Computed values

Formula	Space group	Case	Functional	Remark	Result
Sc5Hf3As8	R-3m, rhombohedral	-	r²SCAN+rVV10	-	density of states within about 0.4 eV of the Fermi energy 0.321 states/eV per atom
CaCdCu4O6	Pmm2, orthorhombic	-	DFT (PBEsol)	-	density of states within about 0.4 eV of the Fermi energy 0.290 states/eV per atom
VMoS4	C2/m, monoclinic	-	HSE06+D3(BJ)	-	density of states within about 0.4 eV of the Fermi energy 0.341 states/eV per atom
NbWFe2Co8	P-4m2, tetragonal	-	r2SCAN meta-GGA	-	density of states within about 0.4 eV of the Fermi energy 1.082 states/eV per atom; DOS spin polarization near EF -50.28 %; maximum spin magnetic moment on a single atom 2.995 μ_B
Co6PtGe4	P3m1, trigonal	+1.5% equibiaxial strain in (0001)	DFT-LDA	-	density of states within about 0.4 eV of the Fermi energy 1.169 states/eV per atom; DOS spin polarization near EF -31.20 %; maximum spin magnetic moment on a single atom 1.242 μ_B
Sc3P2Bi	P63/mmc, hexagonal	uniaxial [0001] strain of -4.5%	TM	doubtful: the average over energy may be far from the value at the Fermi level itself, and can even change the other way	density of states within about 0.4 eV of the Fermi energy 0.363 states/eV per atom
Nb6Mn7	R-3m, rhombohedral	-	OFR2	-	density of states within about 0.4 eV of the Fermi energy 1.299 states/eV per atom
MoVTe4	P-3m1, trigonal	-	rev-vdW-DF2	-	density of states within about 0.4 eV of the Fermi energy 0.365 states/eV per atom; DOS spin polarization near EF -14.15 %; maximum spin magnetic moment on a single atom 0.841 μ_B
AgCuAuI2Br2	Aem2, orthorhombic	-	GFN1-xTB (tight binding)	doubtful: it relaxed to a cell whose proportions differ from the given one's by over 8%	density of states within about 0.4 eV of the Fermi energy 1.495 states/eV per atom; Hill shear modulus 6.64 GPa; modulus of elasticity (Hill average) 17.64 GPa; max. Γ phonon freq. (computed cell) 194.8 cm-1; total energy with respect to the C2-ordered phase 2.276 meV/atom; polycrystalline Poisson's ratio ν (Hill average) 0.328
Fe2IrZn	Cmmm, orthorhombic	120-degree spiral spin configuration	DFT (PBEsol)	-	density of states within about 0.4 eV of the Fermi energy 1.086 states/eV per atom; maximum spin magnetic moment on a single atom 2.269 μ_B; energy relative to the FM-initialized state 75.92 meV per Fe atom
Ir4PtNi	Pm, monoclinic	-	HSE06 hybrid DFT	-	density of states within about 0.4 eV of the Fermi energy 0.696 states/eV per atom; DOS spin polarization near EF 1.79 %; maximum spin magnetic moment on a single atom 1.394 μ_B
CuOF	Pna21, orthorhombic	-	rVV10	-	density of states within about 0.4 eV of the Fermi energy 0.581 states/eV per atom; DOS spin polarization near EF -8.12 %; maximum spin magnetic moment on a single atom 0.221 μ_B
La8Pt2Se2TeS3	C2/m, monoclinic	-	HSE06 hybrid DFT	-	density of states within about 0.4 eV of the Fermi energy 0.511 states/eV per atom
Au15AgSn4	P4/mmm, tetragonal	with the lattice vectors of Pd15AgSn4	r2SCAN meta-GGA	-	density of states within about 0.4 eV of the Fermi energy 0.298 states/eV per atom
Hf4NbS8Te2	P3m1	-1% uniaxial strain along [11-20]	HSE06 hybrid DFT	-	density of states within about 0.4 eV of the Fermi energy 0.246 states/eV per atom
Pb2NiO3F	P4/nmm, tetragonal	-	DFT (PBEsol)	doubtful: the cells may be in different spin or electronic states, so their differences needn't come from the stated change	density of states within about 0.4 eV of the Fermi energy 0.250 states/eV per atom; DOS spin polarization near EF -0.27 %
VPd	P4/mmm, tetragonal	-	WC	-	density of states within about 0.4 eV of the Fermi energy 1.023 states/eV per atom
Hf3Zr2RuN6	P3m1, trigonal	-	HSE06 hybrid DFT	-	density of states within about 0.4 eV of the Fermi energy 0.230 states/eV per atom
Sr2Ni2SnSi3	Cm	-	HISS	-	density of states within about 0.4 eV of the Fermi energy 0.291 states/eV per atom
MnCo3Ga2	P-3m1, trigonal	-	DFT (PBEsol)	-	density of states within about 0.4 eV of the Fermi energy 0.651 states/eV per atom; maximum spin magnetic moment on a single atom 2.798 μ_B
Na2VS2F	C2/m, monoclinic	-	DFT-LDA	-	density of states within about 0.4 eV of the Fermi energy 0.459 states/eV per atom; maximum spin magnetic moment on a single atom 1.220 μ_B
Fe13Ga3	Amm2, orthorhombic	under 10 GPa	DFT-LDA	-	density of states within about 0.4 eV of the Fermi energy 1.000 states/eV per atom; DOS spin polarization near EF -11.76 %; maximum spin magnetic moment on a single atom 2.265 μ_B
Ba3Mg3CdAu4	Cm	-	DFT (PBEsol)	-	density of states within about 0.4 eV of the Fermi energy 0.543 states/eV per atom
Ta2TiGe3C6	P3m1, trigonal	with the lattice vectors of Ta2TiSi3C6	HSE06 hybrid DFT	-	density of states within about 0.4 eV of the Fermi energy 0.248 states/eV per atom